Calculations on a (10-11)-oriented surface of Mg2ZnN2 (magnesium zinc nitride) [R-3m, rhombohedral] with r²SCAN yield a valence band maximum below the vacuum level of 4.17 eV.
Calculations on Li2HfP2 (lithium hafnium phosphide) [P-3m1, trigonal] with r2SCAN+rVV10 yield a volume per atom of 16.6 A^3/atom.
Calculations on LiBeP (lithium beryllium phosphide) [P63mc, hexagonal] with HSE yield a smallest HSE06 direct gap between the first and second conduction bands near the band edge (up to 5 eV) of 0.00 eV and a limited conduction-band DOS effective mass from HSE06 of 1.70 mₑ.
With r2SCAN+rVV10, we obtain for the (103) surface of Ta3SeS8 [P21/m] a WF of 5.24 eV.
Calculations on ordered Sn0.2Ge0.8Te [R3m, rhombohedral] (temperature: 300) with r2SCAN+rVV10 yield a phonon thermal conductivity along the c axis at 300 K from r2SCAN Boltzmann transport calculations of 1.36 W/m·K.
Calculations on the Ca-Sm-Rh compound Ca5Sm2Rh [Cmcm, orthorhombic] with GGA-PBEsol yield a calculated density of 3.48 g/cm³ and a N(E_F) of 1.05 per eV per atom.
Calculations on BaAgCuAlSe4 [I-4, tetragonal] with r2SCAN+rVV10 yield a volume per atom of 24.6 A^3/atom.
With HSE, we obtain for GdYO2Te [I4mm, tetragonal] a computed VBM–CBM gap of 1.82 eV.
With r²SCAN, we obtain for LiSn2As2 (lithium tin arsenide) [R-3m, rhombohedral] a volume per atom of 23.8 A^3/atom.
With r²SCAN, we obtain for RhSnSbO6 [P42nm, tetragonal] a shear modulus G of 99 GPa and a Young's modulus E of 259 GPa.
With r²SCAN, we obtain for KWMo2Te3 (potassium tungsten molybdenum telluride) [P21/m, monoclinic] a r2SCAN resistivity of a square wire of width 8 nm at 300 K of 90.0 μΩ-cm.
With r²SCAN, we obtain for Li2YScCO2 [R3m] a volume per atom of 11.4 A^3/atom.